Computed values

model 4 of a 4H-SiC slab with SiO2-covered polar surfaces, regular C-C bond with added O (charge +2; 0.9 Å into the 4H-SiC from the interface at the Si face (0001) of 4H-SiC; nearest its centre are C at 1.1 Å, C at 1.1 Å and H at 1.7 Å) in a stack | PBEsol on HSE06 geometries (remark: atoms' shifts narrowly missed their lab check; one small model of the interface; atoms move off their sites; the passivant doesn't stay bonded at the defect; a bond of the stack has broken; the named bond stays whole, and another breaks) | defect-induced C 1s core-level binding energy shift (initial-state approximation, single atom at 1.1 Å from the defect centre, lower-valued of 2 groups there) 1.02 eV | defect-induced C 1s core-level binding energy shift (initial-state approximation, single atom at 1.1 Å from the defect centre, higher-valued of 2 groups there) 1.57 eV | initial-state shift in the 1s binding energy of one carbon atom caused by the defect centered 2.2 Å away 0.92 eV | initial-state shift in the 1s binding energy of one carbon atom caused by the defect centered 2.3 Å away 1.35 eV | initial-state contribution to the defect-induced Si 2p binding-energy shift ΔEB, averaged over 2 atoms 2.8 Å from the defect center (algebraically lower of 2 distinct shifts at that distance) 1.65 eV | defect-induced Si 2p core-level binding energy shift (initial-state approximation, single atom at 2.8 Å from the defect centre, higher-valued of 2 groups there) 1.73 eV